Calculated properties

amorphous SiO$_2$ film surface with an areal OH density of 4.1/nm², reaction Mo(cht)(CO)3 → Mo(cht)(CO)2* + CO (Mo(cht)(CO)3 = tricarbonyl(cycloheptatriene)molybdenum) at a full inhibitor layer of butylphosphonic acid (bound by BuPO3H2 + OH* → PC4H10O3* + H2O; 3.4 per nm²), less one molecule per cell,, 1.45 nm² cell, gas at 10 Pa by transition-state theory on rev-vdW-DF2//r²SCAN+rVV10 (remark: not checked against measurements; a spectator ligand has slipped on or left its metal; from a constrained structure, not a true saddle; one patch of a glass that a learned potential made; the slab has a lower form; with estimated vibrations) => log10(r$_{net}$ / s⁻¹) per site at 150 °C, competing reactions neglected -22.1, log10(r$_{net}$ / s⁻¹) per site at 250 °C, competing reactions neglected -18.1, log10(r$_{net}$ / s⁻¹) per site at 350 °C, competing reactions neglected -15.4
amorphous Si$_3$N$_4$ surface with 4.3 NH$_2$ nm⁻² and 4.3 NH nm⁻², reaction [C2H3O2]* + RuCpEt(CO)2 → [C2H3O2]Ru(C5H5)Et(CO)* + CO (RuCpEt(CO)2 = dicarbonyl(cyclopentadienyl)(ethyl)ruthenium) at a full inhibitor layer of acetic acid (bound by AcOH + NH2* → C2H3O2* + NH3; 4.3 per nm²), 1.16 nm² cell, gas at 10 Pa by transition-state theory on ωB97M-V//r²SCAN+rVV10 (remark: not checked against measurements; from a constrained structure, not a true saddle; its edge-sharing tetrahedra may be unusually reactive; one patch of a glass that a learned potential made; the separated products may be too high; the slab has a lower form; with estimated vibrations) => log10(r$_{net}$ / s⁻¹) per site at 150 °C, competing reactions neglected -20.2, log10(r$_{net}$ / s⁻¹) per site at 250 °C, competing reactions neglected -17.0, log10(r$_{net}$ / s⁻¹) per site at 350 °C, competing reactions neglected -14.9
clean Ru(0001) surface, reaction Ru(dmbd)(CO)3 → C9H9O3Ru* + H* (by C-H scission; Ru(dmbd)(CO)3 = tricarbonyl(2,3-dimethylbutadiene)ruthenium) at a full inhibitor layer of (dimethylamino)trimethylsilane (bound by SiMe3(NMe2) → SiC5H14N* + ½ H2; 1.9 per nm²), 1.57 nm² cell, gas at 10 Pa by transition-state theory on rev-vdW-DF2//r²SCAN+rVV10 (remark: not checked against measurements; assumes that the H is carried off; the inhibitors move aside, over an unknown barrier; with estimated vibrations) => log10(r$_{net}$ / s⁻¹) per site at 150 °C, competing reactions neglected -13.5, log10(r$_{net}$ / s⁻¹) per site at 250 °C, competing reactions neglected -11.5, log10(r$_{net}$ / s⁻¹) per site at 350 °C, competing reactions neglected -10.1
amorphous HfO$_2$ film surface with an areal OH density of 6.7/nm², reaction HfCl4 → HfCl3* + Cl* at a full inhibitor layer of butylamine (bound by BuNH2 + OH* → C4H10N* + H2O; 4.2 per nm²), less one molecule per cell,, 1.19 nm² cell, gas at 10 Pa by transition-state theory on rev-vdW-DF2//r²SCAN+rVV10 (remark: not checked against measurements; an unconfirmed saddle; one patch of a glass that a learned potential made; the product can fall back, so it assumes a further step that takes 1 s; with estimated vibrations) => log10(r$_{net}$ / s⁻¹) per site at 150 °C, competing reactions neglected -3.5, log10(r$_{net}$ / s⁻¹) per site at 250 °C, competing reactions neglected -2.8, log10(r$_{net}$ / s⁻¹) per site at 350 °C, competing reactions neglected -2.5
amorphous Al$_2$O$_3$ film surface with an areal OH density of 7.2/nm², reaction O-[C4H12NSi]* + HfCl4 → O-HfCl3* + [C4H12NSi]Cl at a full inhibitor layer of bis(dimethylamino)dimethylsilane (bound by SiMe2(NMe2)2 + H* → SiC4H12N* + C2H7N; 1.8 per nm²), less one molecule per cell,, 1.11 nm² cell, gas at 10 Pa by transition-state theory on optB88-vdW//r²SCAN+rVV10 (remark: not checked against measurements; an unconfirmed saddle; one patch of a glass that a learned potential made; the slab has a lower form; with estimated vibrations) => log10(r$_{net}$ / s⁻¹) per site at 150 °C, competing reactions neglected -16.3, log10(r$_{net}$ / s⁻¹) per site at 250 °C, competing reactions neglected -10.7, log10(r$_{net}$ / s⁻¹) per site at 350 °C, competing reactions neglected -6.8
native oxide of molybdenum, modeled as amorphous MoO$_3$ with 4.1 OH per nm², reaction O-[C6H11]* + MoO2Cl2 → O-MoO2Cl* + [C6H11]Cl at a full inhibitor layer of 3-hexyne (bound by hexyne + H* → C6H11*; 2.7 per nm²), less one molecule per cell,, 1.46 nm² cell, gas at 10 Pa by transition-state theory on r²SCAN+rVV10 (remark: not checked against measurements; an unconfirmed saddle; one patch of a glass that a learned potential made; with estimated vibrations) => log10(r$_{net}$ / s⁻¹) per site at 250 °C, competing reactions neglected -13.9, log10(r$_{net}$ / s⁻¹) per site at 400 °C, competing reactions neglected -11.0, log10(r$_{net}$ / s⁻¹) per site at 550 °C, competing reactions neglected -9.2
bare TiN(100), reaction EtSH → SEt* + H* (by S-H scission, with the H going to the surface's N; EtSH = ethanethiol), 1.16 nm² cell, gas at 10 Pa by transition-state theory on optB88-vdW//r²SCAN+rVV10 (remark: r2SCAN+rVV10 missed its lab check on sticking probabilities; the product can fall back, so it assumes a further step that takes 1 s; with estimated vibrations) => log10(r$_{net}$ / s⁻¹) per site at 150 °C, competing reactions neglected -3.9, log10(r$_{net}$ / s⁻¹) per site at 250 °C, competing reactions neglected -5.6, log10(r$_{net}$ / s⁻¹) per site at 350 °C, competing reactions neglected -6.7, log10(r$_{net}$ / s⁻¹) per site at 450 °C, competing reactions neglected -7.5
bare Co(0001), reaction CoCp2 → C10H9Co* + H* (by C-H scission; CoCp2 = bis(cyclopentadienyl)cobalt) at a full inhibitor layer of bis(dimethylamino)dimethylsilane (bound by SiMe2(NMe2)2 → SiC6H17N2* + ½ H2; 0.7 per nm²), 1.47 nm² cell, gas at 10 Pa by transition-state theory on rev-vdW-DF2//r²SCAN+rVV10 (remark: not checked against measurements; assumes that the H is carried off; its electronic state is in doubt; with estimated vibrations) => log10(r$_{net}$ / s⁻¹) per site at 150 °C, competing reactions neglected 4.3, log10(r$_{net}$ / s⁻¹) per site at 250 °C, competing reactions neglected 4.2, log10(r$_{net}$ / s⁻¹) per site at 350 °C, competing reactions neglected 4.2
bare Cu(111), reaction Ru(tmm)(CO)3 → Ru(tmm)(CO)2* + CO* (Ru(tmm)(CO)3 = tricarbonyl(trimethylenemethane)ruthenium) at a full inhibitor layer of diethyl sulfide (bound by Et2S → C4H9S* + ½ H2; 2.7 per nm²), 1.48 nm² cell, gas at 10 Pa by transition-state theory on r²SCAN+rVV10 (remark: not checked against measurements; the inhibitors move aside, over an unknown barrier; the product can fall back, so it assumes a further step that takes 1 s; the top may be a constrained point on the way into the layer; with estimated vibrations) => log10(r$_{net}$ / s⁻¹) per site at 150 °C, competing reactions neglected -15.4, log10(r$_{net}$ / s⁻¹) per site at 250 °C, competing reactions neglected -15.0, log10(r$_{net}$ / s⁻¹) per site at 350 °C, competing reactions neglected -14.7
bare W(110), reaction Hf(NMe2)4 → C8H23HfN4* + H* (by C-H scission; Hf(NMe2)4 = tetrakis(dimethylamido)hafnium) at a full inhibitor layer of methoxytrimethylsilane (bound by SiMe3(OMe) → SiC4H11O* + ½ H2; 2.7 per nm²), 1.48 nm² cell, gas at 10 Pa by transition-state theory on optB88-vdW//r²SCAN+rVV10 (remark: not checked against measurements; an unconfirmed saddle; assumes that the H is carried off; with estimated vibrations) => log10(r$_{net}$ / s⁻¹) per site at 150 °C, competing reactions neglected -13.0, log10(r$_{net}$ / s⁻¹) per site at 250 °C, competing reactions neglected -11.8, log10(r$_{net}$ / s⁻¹) per site at 350 °C, competing reactions neglected -11.0
clean Mo(110) surface, reaction MoCl5 → MoCl4* + Cl* at a full inhibitor layer of 1,2,4-triazole (bound by triazole → C2H3N3*; 2.6 per nm²), less one molecule per cell,, 1.54 nm² cell, gas at 10 Pa by transition-state theory on optB88-vdW//r²SCAN+rVV10 (remark: not checked against measurements; an upper limit; with estimated vibrations) => log10(r$_{net}$ / s⁻¹) per site at 250 °C, competing reactions neglected 4.1, log10(r$_{net}$ / s⁻¹) per site at 400 °C, competing reactions neglected 4.1, log10(r$_{net}$ / s⁻¹) per site at 550 °C, competing reactions neglected 4.0